Simulation summary

At the DFT-HSE06 level, the point defect Mg_Ga in beta-gallium oxide (crystallographic site 4i, (x, y, z) = (0.34, 0, 0.19)) (remark: further charges may be stable) shows a zero-phonon energy for electron capture at a centre of charge 0 of 3.40 eV, a Franck–Condon relaxation energy on electron trapping by the 0 charge state of 1.26 eV, an avg. phonon energy (e⁻ capture at q = 0) of 53 meV, a lower bound on the Huang–Rhys factor S for electron capture in charge state 0 of 23.7, a classical electron capture barrier ΔE_b (initial charge 0) of 0.90 eV and a peak photon energy emitted if electron capture by the 0 charge state is radiative of 2.13 eV.
According to DFT-HSE06, a chemically disordered alloy of Cu2CdSn0.083Ge0.917Se4 (I-42m) has a calculated energy gap of 0.85 eV.
At the DFT-r2SCAN level, the RhBi2(0 1 0) surface (P2_1/c) (top layer Bi, then Rh) shows an isotropic surface stress f (tensile positive) of 0.1 N/m.
According to r2SCAN with HSE06 band edges, F on O's site in LaAgOS (P4/nmm) (in the growth that favours it most) (remark: The perfect crystal gains by a distortion that a defect or a carrier set off in another calculation, so it is probably unstable at 0 K, and these numbers are for the undistorted form) has a ΔH_f (E_F = E_VBM + E_g/2) of 0.11 eV.
According to r2SCAN+rVV10, Gd2PbAt2 (P-3m1) has an E_f of -1.07 eV atom⁻¹.
At the DFT-r2SCAN level, MgCo6P4 (P-6m2) shows a net spin moment of 0.18 μB/atom.
At the r2SCAN with HSE06 band edges level, the point defect H_i in Hf2N2S (Immm) (growth conditions most conducive to defect formation) shows an E_f(q = +1, E_F = E_VBM) of -0.38 eV and an E_f(q = -1, E_F = E_VBM) of 3.67 eV.
At the DFT-r2SCAN level, the SrCoGa4(1 0 0) surface (Pmma) (top layer Ga, then Ga and SrCoGa) shows a work function Φ of 4.33 eV.